Simulation summary

Crystal & Space group & System & Theory & Remark & Result & experiment \\
\hline
(1 0 0) Ag4AlAu surface & Cmmm & 7.8 Å film & DFT (LDA) & doubtful: it includes the strain energy of another functional's geometry & surface energy 1.38 J/m² & - \\
(1 0 0) AlCoGe surface & P4/nmm & 5.8 Å film & DFT-r2SCAN & - & calculated energy gap 0.00 eV & - \\
(1 1 0) AlCoCuRu surface & F-43m & 8.2 Å film & DFT-PBEsol & - & WF 4.71 eV & - \\
Heusler Co2GaTi & - & Ru_Co, 1 in 16 & MS-B86bl & doubtful & density of states within about 0.4 eV of the Fermi energy 0.348 states/eV per atom; spin polarisation of the electronic states near the Fermi level 70.50 %; net magnetic moment of the simulation cell (spin only) 7.008 Bohr magnetons; largest atomic spin magnetic moment 0.918 Bohr magnetons & - \\
(1 1 0) Cr3Pd2 surface & I4/mmm & 7.8 Å film & DFT-r2SCAN & - & surface energy 2.22 J/m² & - \\
F6PbPd & R-3 & Cl_F, 1 in 24 & RS-DDH & - & calculated largest Eg near the Fermi energy 3.829 eV; calculated highest occupied to lowest unoccupied eigenvalue gap 3.829 eV & - \\
(1 1 0) Pt4V surface & I4/m & 8.7 Å film & AM05 & - & density of states within about 0.2 eV of the Fermi energy 1.179 states/eV per atom & - \\
Co2Si3V & R3m & - & MS1 & - & density of states within about 0.4 eV of the Fermi energy 0.468 states/eV per atom & - \\
NbTeSeI2 & C2/m & sheet, 1 layer & HSE06+D3 & - & cleaving energy 0.19 J/m² & - \\
N2NaTa & I-42d & - & PET-MAD-S 1.6 (machine-learned potential) & - & compression modulus 62 GPa & - \\
BaOsF6 & R-3m & Y substituting for Ba, 1 in 4 & DFT-PBEsol & - & ΔE_sub 0.68 eV & - \\
CoFeNi10 & C2/m & - & MACE-MPA-0 (machine-learned potential) & - & formation enthalpy -0.03 eV atom⁻¹ & - \\
(11-20) LiO3Ru surface & R-3c & 7.6 Å film & PBEsol+DMFT & - & largest paramagnetic-state d-shell local moment at long times 0.392 Bohr magnetons; largest unscreened (instantaneous) d-shell local moment 1.672 Bohr magnetons; m*/m_band 1.389 & - \\
W6Mo & I4/mmm & (100) surface, 7.9 Å film & DFT-r2SCAN & doubtful: the cells may differ in a second way, such as a distortion that only some of them made, so their differences needn't come from the stated change & surface energy 4.30 J/m² & - \\
(10-10) Cu2In3Y3 surface & P-62m & 6.5 Å film & HSE03 & - & calculated energy gap 0.00 eV & - \\
(0001) Mg6PdRh2 surface & P-3m1 & 16.9 Å film & r²SCAN+rVV10 & - & WF 3.25 eV & - \\
Pd2Y3Zn & P-3m1 & - & DFT-PBEsol & - & second-order elastic constant C33 135.8 GPa; second-order elastic constant C44 31.71 GPa; Poisson's ratio (Voigt–Reuss–Hill average) 0.335; polycrystalline longitudinal sound velocity 4.298 km/s; polycrystalline transverse sound velocity 2.141 km/s; ΘD (elastic) 258.8 K & - \\
ordered Rb0.5Li0.5HBr2 & I222 & - & DFT-r2SCAN & - & formation enthalpy -1.17 eV atom⁻¹ & - \\
Ca3N6W2 & - & (101) film, about 8 Å thick (on the ordered crystal's own axes), with P for the outermost N & HISS & - & ionisation energy 5.75 eV & - \\
(1 0 0) ordered Mg0.8Zn0.2Se surface & I-4m2 & 4.1 Å film & DFT-r2SCAN & - & surface energy 0.43 J/m² & - \\
(1 0 1) RhW surface & P4/mmm & 6.7 Å film & PET-OMAD-S (machine-learned potential) & - & surface energy 2.67 J/m² & - \\
(1 1 1) BMn2Rh6 surface & Fm-3m & 4.5 Å film & DFT-HSE06 & - & magnetic moment per atom 1.52 μB/atom & - \\
β-NaFeO2-type GeN2Zn & - & - & DFT-HSE06 & - & calculated energy gap 3.33 eV & band gap 3.4 eV (direct) \\
(11-20) Co3Ni2Rh surface & P3m1 & 6.3 Å film & DFT-r2SCAN & - & magnetic moment per atom 1.40 μB/atom & - \\